Computed values

1. BaTl2Cr2O8 (R-3m, #166), neutral Tl vacancy, calculated in a cell of 26 atoms: r2SCAN+rVV10 (remark: doubtful: the moment doesn't fit the electron count, so bands are partly filled on this k-mesh) net spin magnetic moment per cell 0.875 μB, maximum site-projected spin moment 0.253 μB
2. Rb2Ag2SeTe (P-6m2, #187), Pt substituting for Ag (next to 3 Te), sublattice concentration 1/8: HSE (remark: doubtful) net spin magnetic moment per cell 0.000 μB, maximum site-projected spin moment 0.000 μB
3. Hf2WIrO8 (Cmmm, #65), neutral B interstitial, calculated in a cell of 24 atoms: GGA-PBEsol (remark: doubtful) net spin magnetic moment per cell 0.000 μB, maximum site-projected spin moment 0.000 μB
4. MgY2HfO6 (R3, #146), P substituting for O (site 1 of 2), sublattice concentration 1/24: r2SCAN+D3(BJ) net spin magnetic moment per cell 1 μB, maximum site-projected spin moment 0.409 μB
5. β-Li3PO4, Br substituting for O (site 3 of 3), sublattice concentration 1/16: LAK net spin magnetic moment per cell 1 μB, maximum site-projected spin moment 0.304 μB
6. InGa3Se4, neutral In vacancy in a sheet, calculated in a cell of 32 atoms: r2SCAN+rVV10 net spin magnetic moment per cell 0.991 μB, maximum site-projected spin moment 0.197 μB
7. MnHfF6 (R-3), Ta substituting for Hf, 1 in 4: r²SCAN net spin magnetic moment per cell 21 μB, maximum site-projected spin moment 4.449 μB
8. Sn2PtS3Se3 (P3m1, #156), Ga substituting for Sn (site 1 of 2), 25% Ga doping: PBEsol+D3(BJ) (remark: doubtful: it relaxed to a cell whose proportions differ from the given one's by over 8%) net spin magnetic moment per cell 0.000 μB, maximum site-projected spin moment 0.000 μB
9. WMoS3Se, In substituting for W in a sheet, sublattice concentration 1/6: GGA-PBEsol net spin magnetic moment per cell 1 μB, maximum site-projected spin moment 0.116 μB
10. WMo2Cr (F-43m, #216), Cu substituting for Cr, sublattice concentration 1/8: r²SCAN (remark: doubtful) net spin magnetic moment per cell 0.089 μB, maximum site-projected spin moment 0.014 μB
11. Na2UTeO7 (Ama2, #40), Pb substituting for Na (8-fold site), sublattice concentration 1/8: LDA+U (remark: doubtful: the moment doesn't fit the electron count, so bands are partly filled on this k-mesh) net spin magnetic moment per cell 0.701 μB, maximum site-projected spin moment 0.125 μB
12. MnB2GeO6 (R-3), neutral O vacancy, 40-atom cell: GGA-PBEsol net spin magnetic moment per cell 20 μB, maximum site-projected spin moment 4.331 μB
13. Ga7P2As2Sb3 (Cm, #8), neutral Ga vacancy (site 6 of 7), calculated in a cell of 42 atoms: LDA (remark: doubtful) net spin magnetic moment per cell 0.000 μB, maximum site-projected spin moment 0.000 μB
14. sulphotsumoite (Bi3Te2S), Ni substituting for Bi (next to 3 S), sublattice concentration 1/18: OFR2 (remark: doubtful: the moment doesn't fit the electron count, so bands are partly filled on this k-mesh) net spin magnetic moment per cell 1.222 μB, maximum site-projected spin moment 1.234 μB
15. Co4NiSi10 (I4/mmm), Mn substituting for Co (site 1 of 2), 12.5% Mn: GGA-PBEsol (remark: doubtful) net spin magnetic moment per cell 0.627 μB, maximum site-projected spin moment 0.494 μB
16. GaAl4P4As (Cm), neutral Al-on-P antisite (site 2 of 4), 30-atom cell: GGA-PBEsol (remark: doubtful: the moment doesn't fit the electron count, so bands are partly filled on this k-mesh) net spin magnetic moment per cell 1.776 μB, maximum site-projected spin moment 0.143 μB
17. ScCrS3 (R-3, #148), neutral Sc-on-Cr antisite defect, calculated in a cell of 30 atoms: LDA net spin magnetic moment per cell 15 μB, maximum site-projected spin moment 2.635 μB
18. In6AlAs2Sb5 (Cm), neutral In vacancy (site 3 of 6), 42-atom cell: GGA-PBEsol (remark: doubtful) net spin magnetic moment per cell 0.463 μB, maximum site-projected spin moment 0.041 μB
19. Cd7HgS7Se (R3m), neutral Cd vacancy (site 7 of 7), 48-atom cell: r²SCAN (remark: doubtful) net spin magnetic moment per cell 0.220 μB, maximum site-projected spin moment 0.207 μB
20. BaPdI4O12 (P1, #1), F substituting for O (site 4 of 12), 8.33% F doping: TASK net spin magnetic moment per cell 0.999 μB, maximum site-projected spin moment 0.435 μB
21. anatase TiO2, K substituting for Ti, sublattice concentration 1/10: OFR2 net spin magnetic moment per cell 3 μB, maximum site-projected spin moment 0.609 μB
22. MnC4N6 (P4_2/mnm, #136), B substituting for C, 12.5% B doping: r2SCAN+rVV10 (remark: not the ground state; doubtful: it relaxed to a cell whose proportions differ from the given one's by over 8%) net spin magnetic moment per cell 9 μB, maximum site-projected spin moment 4.308 μB
23. 2H-SnS2 (P-3m1, #164), Li substituting for Sn, sublattice concentration 1/9: optB88-vdW (remark: doubtful: the moment doesn't fit the electron count, so bands are partly filled on this k-mesh) net spin magnetic moment per cell 0.760 μB, maximum site-projected spin moment 0.058 μB
24. wurtzite SiC, vanadium substituting for Si, sublattice concentration 1/18: r2SCAN+SOC net spin magnetic moment per cell 1 μB, maximum site-projected spin moment 0.983 μB, maximum absolute m_orb over all atomic sites 0.019 μB